Simulation summary

Task: estimate the HSE06+SOC result for holes in ScYO2S (#99).
Answer: Seebeck coefficient at 600 K (doping 1e+18 per cm³) 783 μV/K, Seebeck coefficient at 600 K (doping 1e+19 per cm³) 584 μV/K, Seebeck coefficient at 600 K (doping 1e+20 per cm³) 388 μV/K and Seebeck coefficient at 600 K (doping 1e+21 per cm³) 200 μV/K